According to binary-encounter-Bethe (BEB) theory on G0W0 levels//ωB97X-D3(BJ), gaseous NbBr (name: niobium monobromide) (remark: not checked against measurements) has a maximum total electron ionization cross section σ_max of 11.9 Å² and a peak position of the electron-impact ionization cross section of 55 eV. At the binary-encounter-Bethe (BEB) theory on Hartree-Fock orbitals with an ωB97M-V threshold level, gaseous GaMe(nPr) (name: methyl(propyl)gallium) (remark: this method missed its lab check) shows a maximum total electron ionization cross section σ_max of 14.6 Å². At the binary-encounter-Bethe (BEB) theory on G0W0 levels//ωB97X-D3(BJ) level, gaseous AsCl2(NEtMe) (name: dichloro(ethylmethylamino)arsine) (remark: this method missed its lab check) shows a maximum total electron ionization cross section σ_max of 21.8 Å². At the binary-encounter-Bethe (BEB) theory on G0W0 levels//ωB97X-D3(BJ) level, gaseous SnH2(NMe2) (name: (dimethylamido)dihydridotin) (remark: this method missed its lab check) shows a maximum total electron ionization cross section σ_max of 14.0 Å².